Simulation summary

(0001) face of ruthenium with 25% of its hcp hollows filled by oxygen in a 2×2 superstructure, intact adsorbed C2H6, adsorption density 0.99 nm⁻² by r2SCAN on r2SCAN+rVV10 geometries → WF after adsorption 4.78 eV
non-crystalline Al$_{2}$O$_{3}$ carrying 7.2 OH per nm² of surface, O atom (bonded to C and Ti, and to Al of the surface) of intact adsorbed Ti(OMe)4, adsorption density 0.90 nm⁻² by HSE06 ΔSCF on r2SCAN+rVV10 geometries (remark: not checked against measurements; one small patch, and a learned potential made the glass; the surface is metastable, as it has a lower form) → core-level O 1s binding-energy shift (relative to O bonded to C and Ti in gaseous Ti(OMe)4) 0.73 eV
non-crystalline SiO$_{2}$ with 4.1 surface OH groups per square nanometer, tricarbonyl(cycloheptatriene)molybdenum adsorbed on a full inhibitor layer of trimethoxy(propyl)silane (bound by Si(nPr)(OMe)3 + H* → SiC5H13O2* + CH4O; 2.8 per nm²), 1.45 nm² surface unit cell by r2SCAN+rVV10 (remark: one patch of a glass that a learned potential made; the slab has a lower form) → nearest-neighbour distance from the molecule's H to inhibitor O 2.36 Å, Mo height of the precursor above the pristine layer's top heavy atom 2.3 Å, Bader charge of the adsorbate -0.01 e
gaseous tBu, name: tert-butyl radical by binary-encounter-Bethe (BEB) theory on Hartree-Fock orbitals with an ωB97M-V threshold (remark: not checked against measurements) → σ$_{ion}$ (total, electron impact, 50 eV) 10.4 Å², σ$_{ion}$ (total, electron impact, 70 eV) 11.0 Å², σ$_{ion}$ (total, electron impact, 100 eV) 10.7 Å², σ$_{ion}$ (total, electron impact, 200 eV) 8.42 Å², σ$_{ion}$ (total, electron impact, 500 eV) 4.90 Å², σ$_{ion}$ (total, electron impact, 1000 eV) 2.96 Å²
amorphous In-Ga oxide (In:Ga = 2:1), O atom (bonded to 3 In; 3.23 Å from the defect) at an O vacancy holding one H (charge -1; as H on metal; the missing O was bonded to 3 In and 1 Ga; nearest metals In at 1.7 Å, Ga at 2.2 Å, In at 2.2 Å, Ga at 2.5 Å and Ga at 3.5 Å) by r²SCAN (remark: such values missed their lab check; a learned potential made the glass; metals trap two of the electrons, and in HSE06 such forms are almost never as stable as charge +1) → NQCC C_Q for ¹⁷O 5.00 MHz, quadrupole asymmetry parameter η 0.38
monoclinic HfO2 (P21/c), C on O's site, threefold O site, charge +4, C relaxed off the site, like an interstitial beside a vacancy, no free-carrier scattering, 1e20 defects/cm³, averaged over directions by PBEsol (partly with r2SCAN force constants) + T-matrix and Boltzmann transport (remark: the same calculation in r2SCAN missed its lab check on dopants that give free carriers; the defect's scattering is probably a little low; the host's anharmonic force constants fit less well than usual) → κ$_{lat}$ at room temperature with the defect modeled as a pure force-constant perturbation 8.83 W/(m·K)
reaction SiH3SiH2SiH2* → SiH2SiH2* + SiH3* on Si/Ti-terminated C54-TiSi2(131) (axes a < b < c) by r2SCAN+rVV10//rev-vdW-DF2 (remark: not checked against measurements; a bond is so stretched that an adsorbate may be little more than its pieces) → Δ$_{r}$E for separately adsorbed species -0.78 eV
tetragonal moly disilicide (MoSi$_{2}$) (I4/mmm, #139), C11b structure, [001] tension at a constant hydrostatic pressure of 8 GPa, other stress components relaxed, stress and strain relative to the hydrostatic state by r²SCAN → tensile Cauchy stress σ at a strain of 1% 5.39 GPa, tensile Cauchy stress σ at a strain of 2.5% 12.7 GPa, tensile Cauchy stress σ at a strain of 5% 23.0 GPa, tensile Cauchy stress σ at a strain of 7.5% 30.9 GPa, tensile Cauchy stress σ at a strain of 10% 36.5 GPa
elementary step SiClCH₃* + * → SiCH₃* + Cl* on Ir(111) by harmonic transition-state theory on r2SCAN+rVV10//rev-vdW-DF2 (remark: the same calculation in rev-vdW-DF2 missed its lab check on barriers) → decadic logarithm of the forward rate coefficient in s⁻¹ at 200 °C 11.3, decadic logarithm of the forward rate coefficient in s⁻¹ at 300 °C 11.6, decadic logarithm of the forward rate coefficient in s⁻¹ at 400 °C 11.8, log10 k$_{b}$ (s⁻¹ per site, unit coverages) at 300 °C 8.4
aluminium nitride (AlN), substitutional P on the N site (P$_\text{N}$), q = +1, S = 1/2, approximately C_3v symmetry by DD-PBE0 on HSE06 geometries → sum of Al atomic spin populations 0.13 electrons, sum of N atomic spin populations 0.36 electrons, sum of P atomic spin populations 0.51 electrons
reaction Ga(OH)$_{2}$(H$_{2}$O)-OGa(OH)$_{2}$(H$_{2}$O) + HO$_{2}$⁻ (aq, Ga-O cleavage, anion O-O bond kept, Ga$_{2}$O$_{3}$ cluster model), plus 3 explicit H2O, etchant conc. 1 M, route beginning with attachment of the incoming group to the metal by ωB97M-V/C-PCM//B3LYP-D4 (remark: this method missed its lab check; includes the metal's uptake of water; the metal may hold too few waters; forms with a further bridge, which can be much lower, were left out) → IM3 free energy (ΔG) measured from the separate reactants at 25 °C with a new group other than water attached to the metal before bond cleavage -74.9 kJ/mol, Gibbs free energy change at 25 °C on going from the separated reactants to transition state 4 (breaking of the Ga-O bond) -41.2 kJ/mol, ΔG(separated reactants → product complex) at 25 °C -48.9 kJ/mol
H$_{2}$ adsorbed on the hydroxylated (110) surface of rutile SnO$_{2}$ carrying 4.7 terminal and 4.7 bridging OH per nm², molecular adsorption, coverage 0.78 nm⁻² by r2SCAN+rVV10 → deformation energy of the surface 0.00 eV, distortion energy of the adsorbate, E$_{dist}$,ads 0.00 eV, interaction term of the adsorption energy, with adsorbate and surface in their deformed geometries -0.07 eV, ΔE$_{c}$,nl on adsorption (nonlocal dispersion term) -0.05 eV, change in zero-point vibrational energy on adsorption 0.05 eV, harmonic wavenumber of the highest-frequency adsorbate mode 4382 cm-1
pristine Mo(110), reaction PhCOOH → C7H5O2* + H* (by C-H scission; PhCOOH = benzoic acid), 1.12 nm² surface unit cell by optB88-vdW//r2SCAN+rVV10 (remark: r2SCAN+rVV10 missed its lab check on barriers) → activation barrier relative to the adsorbed state 1.02 eV, transition-state energy referenced to the reactants at infinite separation -2.50 eV
one F atom replacing one O atom in amorphous In-Ga-Zn oxide (In:Ga:Zn atomic ratio 1:3:6), E$_{F}$ = CBM, chemical-potential references ½F$_{2}$, ½O$_{2}$ by DD-PBE0 (remark: a learned potential made the glass; not checked against measurements; some of its traps are shallow in r2SCAN, and may ionise in a larger cell) → site-to-site standard deviation of the formation energy in charge state -1 0.39 eV
isolated system of one neutral boron atom and one neutral hafnium atom, sign convention: + for a positive Hf end, state: lowest found by scalar-relativistic r2SCAN → dipole moment at a separation of 1 Å 0.25 D, dipole moment at a separation of 1.1 Å 0.41 D, dipole moment at a separation of 1.2 Å 2.07 D, dipole moment at a separation of 1.3 Å 3.67 D, dipole moment at a separation of 1.4 Å 4.59 D, dipole moment at a separation of 1.5 Å 3.85 D
Si2N2O (Cmc21), Sn on Si's site, net spin 1 μB at charge -1 and 0 μB at charge -2 by HSE06 (remark: one charge is never the lowest (negative U); such values missed their lab check) → reorganisation energy λ for q = -1, starting at the q = -2 equilibrium geometry 2.06 eV, reorganisation energy λ for q = -2, starting at the q = -1 equilibrium geometry 1.95 eV